DFT results

r2SCAN run on BN in F-43m, #216, boron-site tantalum, in the q = +2 charge state finished: displacement of Ta from the lattice site = 0.01 Å